DFT results

| compound | symmetry | case | theory | remark | result |
|---|---|---|---|---|---|
| hydroxylated α-cristobalite SiO2(101) (single silanols, 4.9 OH/nm²) | - | band of the antisymmetric deformation of CH3 bonded to Si (4 modes per cell) at the reacting site after the step O-H* + SiMe3Cl → O-SiMe2Cl* + CH4, 1.6 nm² cell | r2SCAN+rVV10 | not checked against measurements; the product may have lower forms | infrared intensity (per cell, field normal to the surface) 8.6 km/mol |
| Ga1 In1 O4 Zn1 | P2/m | interstitial gallium, Ga and Zn ordered in rows, charge +1, on the In site with 6 O at 2.15 to 2.21 Å | DFT-r2SCAN | metastable, as the same atoms form a lower defect | Bader charge of O (one atom 3.1 Å from the defect's centre) -1.33 e; Bader charge of O (one atom 3.3 Å from the defect's centre) -1.32 e; Bader charge of Zn (one atom 3.8 Å from the defect's centre) 1.32 e; Bader charge of Ga (mean over 2 atoms 3.8 Å from the defect's centre) 1.91 e; Bader charge of Zn (one atom 3.9 Å from the defect's centre) 1.31 e; Bader charge of Ga (mean over 2 atoms 3.9 Å from the defect's centre) 1.91 e |